- BGaP2 [P3m1]: WC electron effective mass 0.31 m_e